Computed values

Formula; Symmetry; System; Theory; Result
CuSrAs; -; film, in (11-20) orientation,, about 8 Å thick (on the ordered crystal's own axes), with Sb for the outermost As; GGA-PBEsol; "mean distance to the nearest neighbour 2.609 Å; height between the outermost atoms 6.789 Å; distance from a replaced site to the nearest atom of the rest of the film 2.433 Å"
(10-10)-oriented In2MgP2 surface; P6_3/mmc; 10.2 Å film; r²SCAN; "mean distance to the nearest neighbour 2.608 Å; distance between the film's outermost nuclei 10.61 Å; shortest distance between two atoms 2.571 Å"
(100)-oriented CoMoNbTi surface; Imm2; 9.6 Å film; GGA-PBEsol; "mean distance to the nearest neighbour 2.492 Å; distance between the film's outermost nuclei 8.211 Å; shortest distance between two atoms 2.361 Å"
ordered Hf0.6Ti0.4S0.8Se1.2; Cm; two-dimensional crystal, 1 layer; r2SCAN+D3(BJ); "mean distance to the nearest neighbour 2.530 Å; height between the outermost atoms 3.215 Å; lattice constant a 3.631 Å; lattice constant b 31.39 Å"
Ga2AsSb; Pmn21; (100) surface, 6.2 Å film; HSE; "mean distance to the nearest neighbour 2.504 Å; distance between the film's outermost nuclei 4.848 Å; shortest distance between two atoms 2.433 Å"
(10-10)-oriented BiBaK surface; P6_3/mmc; 10.5 Å film; r²SCAN; "mean distance to the nearest neighbour 3.424 Å; distance between the film's outermost nuclei 8.931 Å; shortest distance between two atoms 3.365 Å"
(101)-oriented Ag4HfSc surface; P4/mmm; 13.0 Å film; r²SCAN; "mean distance to the nearest neighbour 2.862 Å; distance between the film's outermost nuclei 11.94 Å; shortest distance between two atoms 2.818 Å"
GaPt3; -; film, in (101) orientation,, about 9 Å thick, with Ni for the outermost Pt; GGA-PBEsol; "mean distance to the nearest neighbour 2.554 Å; height between the outermost atoms 6.615 Å; distance from a replaced site to the nearest atom of the rest of the film 2.546 Å"
(110)-oriented RhMgSb surface; F-43m; 10.9 Å film; r²SCAN; "mean distance to the nearest neighbour 2.622 Å; distance between the film's outermost nuclei 8.728 Å; shortest distance between two atoms 2.567 Å"
La2Y3; R-3m; (0001) surface, 14.5 Å film; r²SCAN; "mean distance to the nearest neighbour 3.510 Å; distance between the film's outermost nuclei 11.54 Å; shortest distance between two atoms 3.469 Å"
(010)-oriented ordered InP0.25As0.75 surface; Cm; 10.7 Å film; r²SCAN; "mean distance to the nearest neighbour 2.586 Å; distance between the film's outermost nuclei 9.149 Å; shortest distance between two atoms 2.516 Å"
Ba2RhNi2; R-3m; (11-20) surface, 8.5 Å film; GGA-PBEsol; "mean distance to the nearest neighbour 2.518 Å; distance between the film's outermost nuclei 7.043 Å; shortest distance between two atoms 2.395 Å"
(110)-oriented HfScP2 surface; I4_1/amd; 7.4 Å film; r²SCAN; "mean distance to the nearest neighbour 2.546 Å; distance between the film's outermost nuclei 5.858 Å; shortest distance between two atoms 2.452 Å"
LiInSe2; R-3m; (10-10) surface, 6.7 Å film; GGA-PBEsol; "mean distance to the nearest neighbour 2.551 Å; distance between the film's outermost nuclei 10.22 Å; shortest distance between two atoms 2.474 Å"
YBiO4; C2/c; (010) surface, 11.0 Å film; HSE; "mean distance to the nearest neighbour 2.041 Å; distance between the film's outermost nuclei 10.40 Å; shortest distance between two atoms 1.982 Å"
(010)-oriented Bi2Sr2O2S3 surface; C2/m; 5.9 Å film; HSE; "mean distance to the nearest neighbour 2.367 Å; distance between the film's outermost nuclei 4.688 Å; shortest distance between two atoms 2.026 Å"
(110)-oriented IrV8 surface; I4/mmm; 18.8 Å film; r²SCAN; "mean distance to the nearest neighbour 2.542 Å; distance between the film's outermost nuclei 16.87 Å; shortest distance between two atoms 2.514 Å"
(11-20)-oriented AlAuHf surface; P6_3/mmc; 8.9 Å film; r²SCAN; "mean distance to the nearest neighbour 2.691 Å; distance between the film's outermost nuclei 7.043 Å; shortest distance between two atoms 2.504 Å"
In2Hf; -; film, in (001) orientation,, about 13 Å thick, with Ga for the outermost In; GGA-PBEsol; "mean distance to the nearest neighbour 2.998 Å; height between the outermost atoms 11.44 Å; distance from a replaced site to the nearest atom of the rest of the film 3.101 Å"
CrB-type SrGe; Cmcm; (001) surface, 18.6 Å film; r²SCAN; "mean distance to the nearest neighbour 2.920 Å; distance between the film's outermost nuclei 17.25 Å; shortest distance between two atoms 2.523 Å"
(110)-oriented NiCoFe surface; P4/mmm; 3.5 Å film; r²SCAN; "mean distance to the nearest neighbour 2.408 Å; distance between the film's outermost nuclei 1.917 Å; shortest distance between two atoms 2.350 Å"
(10-10)-oriented TlPdGd surface; P-62m; 20.0 Å film; GGA-PBEsol; "mean distance to the nearest neighbour 2.863 Å; distance between the film's outermost nuclei 18.18 Å; shortest distance between two atoms 2.792 Å"
(10-11)-oriented In4PdPt2 surface; R-3m; 3.6 Å film; r²SCAN; "mean distance to the nearest neighbour 2.667 Å; distance between the film's outermost nuclei 1.883 Å; shortest distance between two atoms 2.652 Å"
(001)-oriented YAsTe surface; Pnma; 4.0 Å film; GGA-PBEsol; "mean distance to the nearest neighbour 2.818 Å; distance between the film's outermost nuclei 3.627 Å; shortest distance between two atoms 2.553 Å"